Calculated properties

- KBeAs in P-6m2: vdW-DF2 formation energy -0.5 eV per atom
- tetragonal cesium strontium chloride: rSCAN (remark: doubtful: it includes the strain energy of another functional's geometry) formation energy -2.6 eV per atom
- ScBr3 in R-3: rVV10 formation energy -2.0 eV per atom [experiment: formation enthalpy -743.1 kJ/mol, or -1.925 eV/atom (298 K)]
- zirconium(III) nitride in P-62m: LDA formation energy -1.8 eV per atom [experiment: ZrN (Fm-3m): formation enthalpy -365.5 kJ/mol, or -1.894 eV/atom (298 K)]
- CsNaCdSe2 in I-4m2: PBEsol formation energy -0.9 eV per atom
- BaCaZn in I4mm: r²SCAN formation energy -0.1 eV per atom
- VW2C2 in Immm: r²SCAN formation energy -0.2 eV per atom
- Mg2NiGa3 in Pmm2: r2SCAN+rVV10 formation energy -0.2 eV per atom